Calculated properties

When Au incorporated on the Ag sublattice (4-fold site) in calcium silver fluoride (CaAg$_{5}$F$_{8}$) (I-4) (site fraction 1/10) is calculated with MACE-MPA-0 (machine-learned potential), the substitution energy is 1.01 eV. We ran BLYP on a (001) slab of calcium niobium oxide (CaNbO$_{3}$) (Pnma) (thickness t = 8.2 Å) (remark: doubtful: it includes the strain energy of another functional's geometry) and found that its surface energy σ is 1.02 J m-2. When a neutral Rh vacancy in rhodium silicide (RhSi$_{2}$) (Cmce) (48-atom simulation cell, Si-rich chemical potentials) is calculated with r2SCAN (remark: doubtful), the defect formation enthalpy ΔH$_{f}$ is 1.61 eV. When a (0001) film of Cu-Sn compound Cu$_{2}$Sn$_{3}$ (roughly 13 Å in thickness, outermost Sn sites occupied by In) is calculated with MVS, the workfunction is 3.97 eV. We ran HISS+SOC on a (110) slab of lanthanum gold sulfide (La$_{3}$AuS$_{6}$) (P-1) (thickness t = 14.2 Å) and found that its calculated smallest direct gap is 1.982 eV. When a (001) slab of lead cadmium telluride (Pb$_{2}$CdTe$_{3}$) (Immm) (thickness t = 6.6 Å) is calculated with HSE06 (remark: doubtful: it includes the strain energy of another functional's geometry), the surface energy σ is 0.46 J m-2. We ran rVV10 on Sb substituting for Pb in MgPbBr4 (P2/m) (1 in 4) and found that its cell spin magnetic moment is 1 μ_B and its maximum site-projected spin moment is 0.362 μ_B. We ran r2SCAN on a (100) slab of palladium zirconium antimonide (PdZrSb$_{2}$) (P4/nmm) (thickness t = 4.2 Å) and found that its surface energy σ is 0.71 J m-2. We ran r2SCAN on a (001) slab of Fe-Co compound Fe$_{3}$Co$_{4}$ (I4/mmm) (thickness t = 9.8 Å) and found that its mean density of states in a window of roughly ±0.2 eV centred on E$_{F}$ is 0.427 states/eV per atom, its spin polarization P close to the Fermi level is -33.35 % and its maximum site-projected spin moment is 2.896 μ_B. We ran HSE06 on a neutral Ta-on-As antisite (next to 4 As, 4 Ta and 1 V) in TaVSi$_{2}$As$_{2}$ (P4mm) (supercell size: 24 atoms) and found that its mean density of states in a window of roughly ±0.4 eV centred on E$_{F}$ is 0.193 states/eV per atom. When the (100) surface of Ca2CuFeO3S (P4/nmm) (9.4 Å film) is calculated with r2SCAN, the workfunction is 3.52 eV. We ran r2SCAN on a neutral Cu-on-Ag antisite (site 4 of 4) in Ag-Cu compound Ag$_{8}$Cu (P-3m1) (36-atom simulation cell, Ag-rich chemical potentials) and found that its defect formation enthalpy ΔH$_{f}$ is 0.06 eV. When Ni incorporated on the Al sublattice in beta-Al$_{2}$TiO$_{5}$ (site fraction 1/12) is calculated with r2SCAN+rVV10, the substitution energy is 6.50 eV. When a neutral In-on-La antisite in lanthanum indium carbide (La$_{6}$In$_{2}$C) (Fm-3m) (supercell size: 36 atoms) is calculated with r2SCAN (remark: doubtful: the result may have an error that comes from the set-up or the analysis), the mean outward NN displacement Δr around the defect is -0.101 Å. We ran HSE06 on lanthanum gold copper silicide (La$_{2}$AuCu$_{4}$Si$_{3}$) (C222) and found that its mean density of states in a window of roughly ±0.4 eV centred on E$_{F}$ is 0.320 states/eV per atom. When strontium chromium molybdenum oxide (Sr$_{4}$CrMoO$_{8}$) (Cmmm) is calculated with PBEsol, the mean density of states in a window of roughly ±0.4 eV centred on E$_{F}$ is 0.280 states/eV per atom, the spin polarization P close to the Fermi level is -66.39 % and the maximum site-projected spin moment is 2.051 μ_B. When Mg incorporated on the Al sublattice in tantalum aluminum carbide (Ta$_{3}$AlC$_{2}$) (P6$_{3}$/mmc) (site fraction 1/8) is calculated with HSE06, the mean density of states in a window of roughly ±0.4 eV centred on E$_{F}$ is 0.192 states/eV per atom. When the (001) surface of ZrFe4Si2 (P42/mnm) (9.2 Å film) is calculated with MS-PBEl (remark: doubtful: it includes the strain energy of another functional's geometry), the surface energy σ is 2.28 J m-2. When Sn substituting for Mg (next to 4 Mg and 12 Zn) in Mg3TiZn8 (P3m1) (1 in 9) is calculated with PET-MAD-S 1.6 (machine-learned potential), the substitution energy is 0.70 eV. We ran HSE06 on Si incorporated on the Nb sublattice in niobium sulfide (NbS) (P3m1) (site fraction 1/18) and found that its substitution energy is 3.09 eV. We ran AM05 on Bi incorporated on the Si sublattice in monoclinic La$_{2}$SiO$_{5}$ (site fraction 1/4) (remark: doubtful: it includes the strain energy of another functional's geometry) and found that its substitution energy is 7.93 eV. We ran HSE06 on francium sodium iodide (Fr$_{2}$Na$_{3}$I$_{5}$) (C2/m) and found that its calculated smallest direct gap is 4.404 eV and its hole conductivity effective mass (directional harmonic mean) is 0.984 mₑ. When ordered Ge$_{3.5}$Si$_{1.5}$C$_{3}$ (Cm) is calculated with MACE-MPA-0 (machine-learned potential), the bulk modulus is 134 GPa. We ran SOGGA11 on Fe substituting for Zn in wurtzite ZnTe (P63mc) (1 in 18) (remark: doubtful: it includes the strain energy of another functional's geometry) and found that its substitution energy is 1.27 eV. We ran r2SCAN+D3(BJ) on As incorporated on the Se sublattice (site 2 of 3) in palladium niobium selenide (PdNb$_{2}$Se$_{6}$) (C2/m) (site fraction 1/30) and found that its mean density of states in a window of roughly ±0.4 eV centred on E$_{F}$ is 0.219 states/eV per atom. When P incorporated on the O sublattice (site 2 of 3) in CsLi$_{2}$H$_{3}$O$_{3}$ (P2$_{1}$/m) (dopant: P, 4.17%) is calculated with r2SCAN+D3(BJ) (remark: doubtful: it relaxed to a cell whose proportions differ from the given one's by over 8%), the cell spin magnetic moment is 1 μ_B and the maximum site-projected spin moment is 0.113 μ_B. When lanthanum tungsten carbide (LaW$_{8}$C$_{9}$) (R3m) (widely separated impurity pair) is calculated with optB86b-vdW, the mean density of states in a window of roughly ±0.4 eV centred on E$_{F}$ is 0.372 states/eV per atom. When Si incorporated on the In sublattice in barium indium oxide (Ba$_{4}$In$_{2}$O) (I4$_{1}$/amd) (site fraction 1/8) is calculated with r2SCAN, the mean density of states in a window of roughly ±0.4 eV centred on E$_{F}$ is 0.356 states/eV per atom. We ran PBEsol on Ti substituting for Zr in beta-ZrSi (Cmcm) (1 in 12) and found that its mean density of states in a window of roughly ±0.4 eV centred on E$_{F}$ is 0.351 states/eV per atom. When Li incorporated on the Si sublattice in pyrochlore-type In$_{2}$Si$_{2}$O$_{7}$ (site fraction 1/8) is calculated with r2SCAN, the cell spin magnetic moment is 3 μ_B and the maximum site-projected spin moment is 0.260 μ_B. We ran r2SCAN+D3(BJ) on a sheet of BSe (R-3m) (1 layer) and found that its electron affinity is 2.62 eV. When In2CrTeO8 (Cmmm) is calculated with r2SCAN, the calculated gap between the highest occupied and lowest unoccupied levels is 0.312 eV.